Calculated properties

| Formula | Space group | System | Functional | Remark | Result |
|---|---|---|---|---|---|
| trigonal As$_{2}$O$_{6}$Ra | P$\bar{3}$1m, #162 | - | SOGGA | - | formation energy from the elements -1.82 eV per atom |
| monoclinic AsBi$_{3}$S$_{3}$ | P2$_{1}$/m, #11 | - | SOGGA | - | formation energy from the elements -0.24 eV per atom |
| MgAl2O4 | R3m | -3.6% uniaxial strain along [11-20], other dimensions held | HSEsol | doubtful | hole effective mass (harmonic mean over directions) 1.676 m₀ |
| monoclinic H$_{3}$ILiN | P2$_{1}$, #4 | - | DD-RSH-CAM | - | calculated E$_{gap}$ 6.71 eV |
| monoclinic C$_{4}$H$_{10}$N$_{2}$S$_{4}$ | P2$_{1}$/c, #14 | at 2 GPa | HSE06+D3(BJ) | - | calculated E$_{g}$^dir 1.428 eV |
| tetragonal Ag$_{4}$Pt$_{5}$ | I4/m, #87 | - | PBEsol | - | near-Fermi-level density of states (DOS, window half-width ≈ 0.2 eV) 0.546 states/eV per atom |
| Ta2Ag9Ni | I4/mmm | I4/mmm order with 56% unlike pairs | EV93 | - | near-Fermi-level density of states (DOS, window half-width ≈ 0.4 eV) 0.572 states/eV per atom |
| MnIrCoAl | P4/nmm | - | PBEsol | - | magnetization M 1.04 μB/atom |
| rhombohedral CaGdPTe | R3m, #160 | - | SevenNet-0 (machine-learned potential) | - | lowest Γ-point phonon frequency excluding acoustic modes (imaginary reported as negative) 87.57 cm^-1 |
| orthorhombic Mn$_{3}$Ni$_{7}$PdPt | Fmmm, #69 | - | PBEsol | - | calculated E$_{gap}$ 0.00 eV |
| ZrTa2Fe3 | P4/mmm | - | rev-vdW-DF2+SOC | - | magnetization M 0.32 μB/atom |
| rhombohedral Cu$_{7}$S$_{5}$SeTe | R3m, #160 | - | PET-OMat-S (machine-learned potential) | without LO-TO splitting | highest-frequency Γ mode without LO–TO splitting 324 cm^-1 |
| tetragonal AsBrCa$_{3}$Cl$_{2}$ | P4/mmm, #123 | - | PBEsol | - | Debye temperature Θ$_{D}$ from the average sound velocity 322.6 K |
| Ag2Zn2AlGaSe6 | P1 | -3% uniaxial strain along [010] | HSE06 | - | volume 24.1 A^3/atom |
| CoRhAl4 | Cmmm | - | r²SCAN | - | volume 13.3 A^3/atom |
| rhombohedral GaNi$_{2}$O$_{6}$P | R3, #146 | - | evGW0@r²SCAN | - | calculated E$_{g}$^dir 4.014 eV |